First-principles data

intermetallic CaBi2(001) slab [Cmcm, orthorhombic], 4.5 Å thick film; DFT-r2SCAN (remark: doubtful); N(E) within ~0.2 eV of E_F: 0.848 states/eV per atom
Zr3Ru3VSi2 [P-62m], (10-10) surface, 11.5 Å film; DFT-PBE; N(E) within ~0.2 eV of E_F: 0.883 states/eV per atom